SnGe2C3Si2 (P1, no. 1) | r²SCAN | ΔEf: 0.35 eV per atom
PtTeSe4 (P-1, no. 2), free-standing 2D crystal, 1 layer | PET-OMat-S+D3(BJ) (machine-learned potential) | cleavage energy Ecl: 0.47 J m-2